DFT results

formula  symmetry  case  functional  result
YNiGeSi  Cmcm  (001)-oriented surface, 6.0 Å thin film  DFT (r2SCAN)  density of states within about 0.2 eV of the Fermi energy 0.732 states/eV per atom
Ir<sub>3</sub>Ni<sub>4</sub>  I4/mmm  substitutional Pt on the Ir site (next to 8 Ir and 4 Ni), 1/15 substitution  hybrid DFT (HSE06)  density of states within about 0.4 eV of the Fermi energy 0.780 states/eV per atom